Simulation summary

Rh/β-Mo$_2$N(001) (single adatom, clean surface) by rev-vdW-DF2 (remark: the same calculation in r2SCAN+rVV10 missed its lab check on barriers) → E$_d$ (hopping, easiest direction) 1.074 eV, hopping diffusion barrier E$_{hop}$ along the next-easiest direction after the easiest 1.125 eV
single Ru adatom on a pseudomorphic Ag bilayer on Ru(0001) by RPBE (remark: not checked against measurements; the adatom is metastable, as it's lower once it enters or rearranges the surface; the added element's arrangement is assumed) → barrier for replacement of a surface-layer atom by the adatom (exchange process) 0.000 eV
hexagonal wurtzite CdSe (P6₃mc) containing 2.4×10²⁰ Cl per cm³ on Se sites, 1.39% of them, periodically repeated neutral impurity, at the pure host's r2SCAN+rVV10 lattice constants, SOC not included by TASK on r2SCAN geometries (remark: the same calculation in HSE06 missed its lab check) → Burstein–Moss shift of the undoped host at the same electron concentration in the rigid-band approximation 0.776 eV, optical effective mass of the undoped host in the rigid-band approximation at the same electron concentration 0.275 mₑ, unscreened plasma energy of the undoped host in the rigid-band approximation at the same electron concentration 1.11 eV
aqueous cleavage of the Sn-O bond of Sn(OH)3-OSn(OH)2CH3 (a cluster model of a tin-oxo resist) by H2O2 (keeping its O-O bond), 3 additional explicit water molecules, 1 M etchant, pathway in which the metal first binds the incoming group by B3LYP-D4/C-PCM (remark: this method missed its lab check; the metal has fewer neighbors than in many solids, so may react far more easily than its film; the metal may hold too few waters; ωB97M-V's barriers on metals are below measured ones; forms with a further bridge, which can be much lower, were left out) → Gibbs free energy at 25 °C of the upper point relative to the lower point (points taken from the ωB97M-V barrier) 44.2 kJ mol⁻¹
In-Ga-Zn oxide (amorphous, 3:1:2 metal atomic ratio), In atom (neighbours O at 2.04, 2.15, 2.16 and 2.28 Å; H at 1.86 Å; nearest metal Ga at 3.23 Å; 1.86 Å from the defect) at an O vacancy holding two H (charge 0; as two H on metals; the missing O was bonded to 2 In, 1 Ga and 1 Zn; nearest metals In at 2.0 Å, In at 2.2 Å, Ga at 2.3 Å, Zn at 2.8 Å and Ga at 3.3 Å) by r2SCAN ΔSCF (remark: not checked against measurements; a learned potential made the glass; includes a lasting rearrangement of the glass) → In 3d core-level binding energy shift relative to the In average in the defect-free film 0.12 eV
reaction Co(tmeda)Cl2* → Co(CH3N(CH2)CH2CH2N(CH3)CH3)Cl2* + H* on Co/Si-terminated CoSi(100) precovered with 3.8 I per nm², 1.56 nm² cell, tmeda: tetramethylethylenediamine by rev-vdW-DF2 (remark: this method missed its lab check on clean surfaces' barriers; the search may have missed a lower arrangement of the layer; the clean surface was searched harder than the layer; it binds differently on the clean surface) → ΔE$_a$,app (covered − clean), with gas-phase reference states 1.29 eV
4H-SiC (P6$_3$mc), Si$_{C}$-Ti$_{Si}$ complex, 4H polytype, charge +3, spin 1/2, on the quasi-cubic site of C and the quasi-cubic site of Si, about Cs symmetry, nucleus: Si with 3 C at 1.78 to 1.88 Å and 1 Ti at 2.25 Å, 2.25 Å from the atom with the most spin by DD-PBE0 on HSE06 geometries (remark: the ground state is unsure; the isotropic part lacks core polarization) → A$_{iso}$(²⁹Si) 16.1 MHz, anisotropic ²⁹Si hyperfine constant b (A∥ = a + 2b) 2.87 MHz
gaseous SiCl2(OSiMe3), name: dichloro(trimethylsiloxo)silicon by binary-encounter-Bethe (BEB) theory on Hartree-Fock orbitals with an ωB97M-V threshold (remark: this method missed its lab check) → maximum total EI cross section 21.1 Å²
interstitial O defect in the near-interface region of an amorphous Al$_2$O$_3$/monolayer MoS$_2$ stack, 2.1 Å into amorphous Al$_2$O$_3$ from interface 1, bonded to 1 Al + 1 O at charge +2 and to 2 Al + 1 H at charge -2 by HSE06+D3(BJ) (remark: one site in one model; includes a wider rearrangement of the stack; not converged with the cell's size; an unsure charge correction; its depth differs with its charge; this method missed its lab check) → U_eff = E(q+1) + E(q−1) − 2E(q) at q = +1 -1.33 eV
a-SiO$_2$ surface at a coverage of 4.1 OH/nm², band of the antisymmetric N-C stretch of CH2 bonded to C and N (mixed with the rock of CH3 bonded to C; rock of CH2 bonded to C and N; one mode per cell) at the reacting site after the step O-H* + SiMe3(NEt2) → O-SiMe2(NEt2)* + CH4, computational cell 1.5 nm² in area by rev-vdW-DF2 (remark: not checked against measurements; one small patch, and a learned potential made the glass; the product may have lower forms) → IR band intensity per simulation cell (electric field along the surface normal) 42 km/mol
surface reaction Ti(CH$_3$)Cl$_3$(ads) + H(ads) → Ti(CH$_3$)Cl$_2$(ads) + HCl(ads) on Si/Ti-terminated Ti$_5$Si$_3$(0001) by RPBE//rev-vdW-DF2 (remark: the program warned about an electronic state; probably too high; no saddle, and the path may rise further) → top of the proposed energy profile, referenced to the individually adsorbed reactants 3.62 eV
*MoO$_2$Br$_2$ → *MoO$_2$Br + *Br on CO*-precovered Mo(110), 10.7 CO* nm⁻², slab area 1.12 × 10⁻¹⁴ cm² per cell by rev-vdW-DF2 (remark: this method missed its lab check on clean surfaces' barriers; it may split as it lands; the saddle has no imaginary mode on a rigid slab) → E$_{TS}$ − E$_{IS}$, with the adsorbed reactant as initial state 0.44 eV
Si(100)-(2×1), with one H on each dimer atom, etch step F2(g) → F (on a further Si) + F (on its neighbour Si), with the surface's Si-Si and Si-Si parted, and Si-Si formed (the first reaction of F2 near the Si-Si back bond of (*Si)2(*SiH)SiH), 1.18 nm² cell by r2SCAN+rVV10 → ZPE(product) − ZPE(separated reactants) 0.04 eV
AlN, Sc$_{Al}$-H$_{i}$ complex, charge 0, spin 1/2, about Cs symmetry, nucleus: Al with 4 N at 1.87 to 1.89 Å, 3.98 Å from the atom with the most spin by PBEsol on HSE06 geometries (remark: this charge is never the stable one) → ²⁷Al nuclear quadrupole coupling constant (NQCC) 1.47 MHz, Voronoi spin population of the atom 0.012 electrons
amorphous Ga$_2$O$_3$ with one added W atom, E$_F$ at midgap by DD-PBE0 on r2SCAN geometries (remark: not checked against measurements; a learned potential made the glass; a higher charge may be more stable; charge or spin leaves the guest in some cells) → charge state with the lowest formation energy 5 e
clean monoclinic HfO$_2$($\bar{1}$11) surface, one impact of a neutral 5 eV H atom, normally incident, aimed 0.80 Å from O at depth 1.2 Å and 1.59 Å from Hf at depth 1.2 Å, substrate temperature 0 K, depths relative to the highest substrate atom, negative above it by r2SCAN molecular dynamics (remark: one trajectory, not a mean) → depth z of the projectile 14.6 fs into the simulation 1.42 Å, depth z of the projectile 17.1 fs into the simulation 1.79 Å, depth z of the projectile 31.1 fs into the simulation 3.63 Å, depth z of the projectile 46.7 fs into the simulation 1.86 Å, depth z of the projectile 87.5 fs into the simulation 1.39 Å, depth z of the projectile 152.1 fs into the simulation 2.93 Å